Computed values

CuMg2GaS4 [#121] | B3LYP | magnetic moment: 0.0 μ_B/atom
rock-salt LaO [Fm-3m] | DFT-r2SCAN | theoretical density: 7.54 g cm⁻³ | formation energy ΔEcp relative to the most competing phases: 13 meV per atom | cohesive energy per atom: 6.44 eV atom⁻¹ | N(EF): 0.52 per eV per atom
Lu2SeS2 [Immm] | derived from AMSET without the carriers' screening of phonons (r2SCAN's bands fitted to HSE06's, with spin-orbit coupling), and from the phonons' Boltzmann equation (r2SCAN+rVV10) | maximum p-type thermoelectric figure of merit at 600 K (κL scaled from 300 K): 0.118
Co3Al2B2(013) slab [#10] | DFT-r2SCAN | specific surface energy: 1.9 J m⁻²
Sc3Cu4Si4 [#71] | r2SCAN, for the best-conducting or the mean polarisation (remark: above a zero of ε1 at 1.13 eV that is too damped to count) | energy of the lowest-lying plasmon mode for the most conducting or the mean polarization: 16.69 eV
Sr3MoN4 [#15] | DFT-r2SCAN | theoretical density: 4.58 g cm⁻³ | formation energy ΔEcp relative to the most competing phases: -67 meV per atom | cohesive energy per atom: 4.90 eV atom⁻¹
NaLi3(NH2)4 [#82] | HSE06+D3 | calculated bandgap: 4.4 eV
Y2CrSbO7 [#74] | r2SCAN+U | theoretical density: 5.82 g cm⁻³ | formation energy ΔEcp relative to the most competing phases: -13 meV per atom
SrY2O2(107) slab [#139] | DFT-PBEsol | specific surface energy: 0.7 J m⁻²
Ac2Hg2Sn3 [#12] | DFT-r2SCAN | theoretical density: 9.66 g cm⁻³ | formation energy ΔEcp relative to the most competing phases: 22 meV per atom | cohesive energy per atom: 3.15 eV atom⁻¹ | N(EF): 0.28 per eV per atom
BaNd2S4 [#62] | an independent-particle absorption spectrum (r2SCAN, shifted to HSE06's gap) (remark: 4f levels left out) | calculated absorption onset relative to the band gap: 0.63 eV | birefringence value (Δn) at λ = 589 nm: 0.026 | n at 589 nm: 2.54
Ti3Si2 [#127] | r2SCAN, from the Fermi surface | average unscreened plasma frequency: 3.45 eV
Sc3TiN4 [#65], spin-orbit: if heavy | DFT-r2SCAN | Allen-Dynes logarithmic average frequency ωln (r2SCAN, any SOC correction included): 42.4 meV | λ⟨ω²⟩ (r2SCAN, with any SOC correction): 760 meV²
CaFe2O4 [#62] | r2SCAN+U | calculated minimum direct energy gap: 1.89 eV [observed: band gap = 1.9 eV (p-type)]
Ag2InGaSe4 [#82] | r2SCAN+rVV10 | volume per atom: 26 A^3/atom
VRu4Ga3 [R-3m] | DFT-r2SCAN | volume per atom: 13 A^3/atom
TlPb [#166] | the Boltzmann equation for a metal (on r2SCAN's electron-phonon coupling, with PBEsol's spin-orbit correction) | conduction-electron mean free path at room temperature calculated with r2SCAN plus any correction for spin-orbit interaction: 3.7 nm | ρph(300 K) from r2SCAN with any SOC correction: 37.79 μΩ·cm | 300 K resistivity of 8-nm-wide square nanowires from r2SCAN, corrected for spin-orbit interaction where applicable: 42.8 μΩ·cm | Drude momentum relaxation time of electrons at room temperature in r2SCAN, with any spin-orbit coupling correction included: 2.8 fs | ρ_max/ρ_min over crystal directions: 1.08 | phonon contribution to the resistivity at room temperature along the best-conducting axis: 35.87 μΩ·cm
Sr6LaMn(BO3)6 [P-1] | r2SCAN+U (remark: without scattering by spins) | lattice thermal conductivity along the a axis at room temperature from the Boltzmann transport equation with r2SCAN+U: 1.32 W/(m K) | r2SCAN+U phonon thermal conductivity in the b direction at room temperature from the Boltzmann transport equation: 1.31 W/(m K) | c-axis lattice thermal conductivity at room temperature from the Boltzmann transport equation with r2SCAN+U: 1.23 W/(m K) | lattice thermal conductivity along the most conductive direction at room temperature (BTE, r2SCAN+U): 1.38 W/(m K) | average lattice thermal conductivity of the isotopically pure crystal at room temperature (BTE, r2SCAN+U): 1.31 W/(m K)
Sr3TiVO7 [I4mm] | r2SCAN+U | rigidity modulus: 86 GPa | Young modulus: 216 GPa
CuBe2GaTe4 [#121] | Boltzmann equation in r2SCAN+rVV10 | proportion of κL due to wave-like phonon tunnelling at room temperature (Boltzmann equation, r2SCAN): 0.32 % | highest-to-lowest directional ratio of lattice thermal conductivity κl at room temperature obtained by solving the BTE with r2SCAN force constants: 1.19 | smallest principal value of the lattice thermal conductivity tensor at room temperature from the Boltzmann transport equation with r²SCAN: 18.94 W/(m K) | ⟨Γ/ω⟩ (phonon BTE, r2SCAN, 300 K): 0.64 % | r²SCAN+rVV10 κl,avg at room temperature: 21.4 W/(m K)
BaY3F11 [#2] | HSE06, on the structure from r2SCAN | ε∞ (HSE06): 2.40
Rh4ZnSi2(100) slab [#12] | DFT-r2SCAN | work function Φ: 4.6 eV
chalcopyrite ZnGeP2 | a fit to the RPA's screening (on r2SCAN's bands) | screening wave vector: 1.25 Å⁻¹
Ge2TeS2 [#9] | strained cells' stresses (r2SCAN+rVV10) | input longitudinal modulus for the AMSET calculation: 14 GPa
chalcopyrite LiInTe2 [#122] | r2SCAN+rVV10 | rigidity modulus: 12 GPa | Young modulus: 30 GPa
In2V2O7 [#227] | r2SCAN+U with the gap of HSE06, with independent particles | imaginary refractive index k of the film at 365 nm: 0.16 | optical constant n of the film at a wavelength of 365 nm: 2.68
Ag2ZnSiTeS3 [Cm] | DFT-r2SCAN | volume per atom: 23 A^3/atom
KGa3 [I-4m2] | a fit to the RPA's screening (on r2SCAN's bands) | screening wave vector: 1.13 Å⁻¹
Sc2SbSe [#59] | DFT-r2SCAN | E_f: -1.5 eV atom⁻¹
CsCl-type IrAl | DFT-r2SCAN | rigidity modulus: 131 GPa | Young modulus: 334 GPa
AlSb [#194] | Meep, on r2SCAN+rVV10 | WGP ER (λ = 193 nm): 9.5 dB | wire-grid transmission for the passed polarisation at 193 nm: 29 %
CaZrAs2 [#166] | linear response in r2SCAN | electron-phonon mass enhancement parameter λ at the r2SCAN level: 0.17